We ran vdW-DF-cx on Pd2AlSn3 in #224 (remark: doubtful: it includes the strain energy of another functional's geometry) and found that its formation energy referenced to the Fm-3m phases of PdAl2 and PdSn2 is 29.69 meV per atom.